r2SCAN+rVV10 gives Al1 Ga1 S1 Se2 (Imm2, #44) (1/1 SL) a median energy of the optical transitions of 6.334 eV.
mBEEF gives BaPbTi2O6 (P4mm) (1 + 1 superlattice) (remark: doubtful: it relaxed to a cell whose proportions differ from the given one's by over 8%) a median energy of the optical transitions of 6.759 eV.
HSE06 gives SbNbO4 (Cmc21) a median energy of the optical transitions of 7.888 eV.
PBEsol predicts that chalcopyrite CuBS$_2$ has a median energy of the optical transitions of 5.285 eV.